DFT results

Task: estimate the r²SCAN ΔSCF result for a Zn atom (with a share of the trapped electrons; neighbours O at 1.92, 1.97 and 2.01 Å; nearest metal In at 2.70 Å; 4.62 Å from the defect) at interstitial H (charge -1; as a hydroxyl; nearest metals In at 2.5 Å, In at 2.7 Å, Ga at 2.9 Å, In at 3.0 Å and Ga at 3.0 Å) in a-InGaZnO4 at a low density of 5.53 g/cm³ (remark: not checked against measurements; a learned potential made the glass; it may ionize in a larger cell; metals trap two of the electrons, and in HSE06 such forms are almost never as stable as charge +1; without the cell's charged background, about 0.2 eV higher per unit of positive charge).
Answer: Zn 2p core-level shift (CLS) from the mean Zn binding energy in the pristine film -0.39 eV